First-principles data

ZrTa2Ir2Ga2 (space group R-3m) by r2SCAN meta-GGA → avg. Bader vol. (Zr) 15.7 Å³, avg. Bader vol. (Ta) 14.1 Å³, avg. Bader vol. (Ir) 24.5 Å³, avg. Bader vol. (Ga) 17.1 Å³
Rb2HgI2F2 (space group I4/mmm) by r²SCAN+rVV10 → DOS effective mass md* of the conduction band 0.50 m_e, conduction band effective density of states Nc at room temperature 8.8e+18 cm⁻³, energy separation to the next conduction band 3.67 eV, hole effective mass 3.2 m_e, density of states effective mass of holes 6.4 m_e, NV (300 K) 4.1e+20 cm⁻³